DFT results

[r2SCAN+D3(BJ)] Al5InGa2Te3Se5 (Pm) (remark: doubtful): lattice constant c = 16.78 angstrom
[GLLB-SC] Ga2SeS (P3m1), atomically thin sheet, 2 monolayers: electron effective mass m* = 0.47 m_e